Computed values

At the r2SCAN level, YSnSbO6 (P-31m, no. 162) shows a theoretical energy gap of 2.57 eV.

At the LAK level, Ba4Rh2AgAuN2 (I4/mmm, no. 139) shows a D(E) averaged from about 0.4 eV below to about 0.4 eV above E_F of 0.419 states/eV per atom and an excess enthalpy over a mechanical mixture of P4/mmm Ba2RhAgN and P4/mmm Ba2RhAuN of 0.402 meV atom⁻¹.

At the HSE06 level, a neutral Mo monovacancy (V_{Mo}) (next to 6 Mo and 6 Pt) in Mo5Pt4 (I4/mmm, no. 139) (27 atoms/cell) shows a D(E) averaged from about 0.4 eV below to about 0.4 eV above E_F of 0.668 states/eV per atom.

According to r2SCAN, a neutral S monovacancy (V_{S}) (site 2 of 2) in KTiS2 (R3m, no. 160) (28 atoms/cell) has an average outward displacement of the defect's nearest neighbors of 0.377 Å and a max. displacement of host atoms of 0.398 Å.

At the r2SCAN level, the (100) surface plane of alpha-Sr2VO4 (d_slab = 3.8 Å) shows a vacuum work function of 1.84 eV.

According to HSE06, P substituting for Ge (P_{Ge}) (site 3 of 6) in SnSiGe2 (Pmm2, no. 25) (1 in every 16 substituted) has a theoretical HOMO-LUMO energy gap ΔE_HL of 0.000 eV.

According to mBEEF, a neutral Ti antisite on the Ag site (Ti_{Ag}) in Ti3Ag2 (I4/mmm, no. 139) (25-atom cell, Ag-rich growth conditions) (remark: doubtful: it includes the strain energy of another functional's geometry) has a formation energy of 0.89 eV.

At the r2SCAN level, the (100) surface plane of K2MgGeS4 (I-42m, no. 121) (d_slab = 11.4 Å) shows a γ_surf of 0.29 J/m².

According to PBEsol, Zr substituting for Ta (Zr_{Ta}) (site 1 of 2) in Ta4SnC2As (P-6m2, no. 187) (1 in every 16 substituted) has a D(E) averaged from about 0.4 eV below to about 0.4 eV above E_F of 0.399 states/eV per atom.

According to HISS, SrCaYO3 (C2/m, no. 12) has a V/N of 14.6 Å³ per atom.

According to PBEsol, a (100) surface slab of Ta4W (film thickness ~7 Å, {210}-oriented with respect to the parent cubic axes, Mo in place of the outermost Ta) has a vacuum work function of 4.19 eV.

At the r²SCAN+SOC level, a neutral W antisite on the Mo site (W_{Mo}) in WTiMo2Te8 (P-6m2, no. 187) (48 atoms/cell) shows a D(E) averaged from about 0.4 eV below to about 0.4 eV above E_F of 0.237 states/eV per atom.

According to r²SCAN+rVV10, Nb2Ni2GeSi (Pmc2_1, no. 26) has a V/N of 13.7 Å³ per atom.

At the HSE06 level, Br substituting for P (Br_{P}) in chalcopyrite zinc tin diphosphide (I-42d, no. 122) (25% Br doping) shows a unit-cell parameter c of 10.90 Å, a mean dopant-site bond length (CN = 4) of 2.890 Å and a volume change per atom of 3.319 %.

At the r²SCAN+D4 level, Bi substituting for Te (Bi_{Te}) (site 7 of 8) in Hg10SSeTe8 (P1, no. 1) (1 in every 16 substituted) (remark: doubtful: it includes the strain energy of another functional's geometry) shows a substitution energy E_sub of 1.18 eV.

At the PBEsol level, Au substituting for Si (Au_{Si}) in B20 cobalt monosilicide (1 in every 16 substituted) shows a theoretical HOMO-LUMO energy gap ΔE_HL of 0.000 eV.